Cs3Rb3NiF8 (R-3m) by r²SCAN+U -> energy above hull 59 meV/atom, density 4.04 g/cm³
Ag1 Mg2 Rh1 (P4/mmm, #123) by r2SCAN -> field gradient Vzz (Mg) 0.32 ×10²¹ V/m², field gradient's asymmetry (Mg) 0.00, quadrupole coupling size (Mg) 1.55 MHz, highest NQR line (Mg) 0.466 MHz, field gradient Vzz (Rh) 4.11 ×10²¹ V/m², field gradient's asymmetry (Rh) 0.00
BaZn2Al3 (P6/mmm) by r2SCAN -> unscreened plasma energy of free electrons 6.00 eV, least unscreened plasma energy over polarisations 5.90 eV, lowest plasmon 12.01 eV, plasmonic quality −ε1/ε2 at 633 nm 0.29, sunlight absorbed by an opaque piece 31 %, daylight through a 10 nm film 15 %
dicopper tin trisulfide (Fdd2, #43) by r2SCAN -> states at Fermi level with spin-orbit coupling 0.008 per eV per atom
Cl6 Pa1 Sr1 (R-3, #148) by r²SCAN+rVV10 -> electron density of states mass 8.4 m_e, effective density of conduction states at 300 K 6.1e+20 per cm³, distance to the next conduction band of its spin 0.00 eV, distance to the conduction bottom of the other spin 0.40 eV, hole density of states mass 26 m_e, effective density of valence states at 300 K 3.4e+21 per cm³
Ba2 O10 Ta2 Te1 (Pbca, #61) by r2SCAN -> nearest neighbours (Ta–O) 1.81 Å, nearest neighbours (Te–O) 1.90 Å, nearest neighbours (Ba–O) 2.74 Å
C11H9Cl2NO5 (P-1) by r²SCAN+rVV10 -> electrons per atom (filled shells, N 2p) 3.2, band centre from the valence band top (filled shells, N 2p) -7.01 eV, electrons per atom (filled shells, Cl 3p) 5.1, band centre from the valence band top (filled shells, Cl 3p) -3.62 eV
F6 Ra1 Rh1 (R-3m, #166) by r2SCAN -> gap slope with pressure -11.6 meV/GPa, computed gap slope with log volume 0.61 eV, computed least direct gap slope with log volume 0.61 eV, log moment slope with log volume 0.05, hydrostatic bulk modulus 52.8 GPa
Ba4 O1 Sb2 (P2_1/m, #11) by r²SCAN+rVV10 -> elastic constant (C11) 43.5 GPa, elastic constant (C12) 11.0 GPa, elastic constant (C13) 17.2 GPa, elastic constant (C22) 42.8 GPa, elastic constant (C23) 13.2 GPa, elastic constant (C33) 67.6 GPa
Au5 Cu6 Ga1 (Cmmm, #65) by r2SCAN -> bulk modulus 153 GPa
PbGa2HfCl8 (P2/m) by r²SCAN+rVV10 -> energy above hull 99 meV/atom, cohesive energy 3.68 eV/atom, density 3.79 g/cm³, formation energy with spin-orbit coupling -1.458 eV/atom
C26H22Bi2Br6S4 (P-1, #2) by r²SCAN+rVV10 -> mean Bader charge (C) -0.06 e, mean Bader charge (Bi) 1.49 e, mean Bader charge (H) 0.07 e, mean Bader charge (S) 0.08 e, mean Bader charge (Br) -0.55 e